- trigonal Ba6CuPd (P-31c): r2SCAN meta-GGA mean atomic volume 51.8 Å3/atom
- KHBr3 (P21/c): r2SCAN+rVV10 mean atomic volume 29.1 Å3/atom
- trigonal CaS3Y2 (P-3m1): r2SCAN meta-GGA mean atomic volume 21.7 Å3/atom
- InAl5 (P4/mmm): r2SCAN meta-GGA mean atomic volume 17.6 Å3/atom
- tetragonal B2Ru5Sc2V (P4/mbm): r2SCAN meta-GGA mean atomic volume 13.0 Å3/atom
- monoclinic Au2GaTe3 (Cc): r2SCAN+rVV10 mean atomic volume 29.5 Å3/atom
- tetragonal Fe4Ge2Hf (P4_2/mnm): r2SCAN meta-GGA mean atomic volume 13.9 Å3/atom
- CaSc4Pt5 (P4/mmm): r2SCAN meta-GGA mean atomic volume 18.4 Å3/atom